Simulation summary

1. InGaZnO4 (amorphous, low density, 4.75 g/cm³), Zn atom (bonded to 4 O; 3.40 Å from the defect) at an O vacancy (charge 0; the missing O was bonded to 3 In; nearest metals In at 1.7 Å, In at 1.9 Å, In at 2.0 Å, Zn at 3.1 Å and Zn at 3.4 Å): HSE06 on r²SCAN geometries (remark: such values missed their lab check; a learned potential made the glass) ⁶⁷Zn quadrupolar coupling constant C_Q -42.5 MHz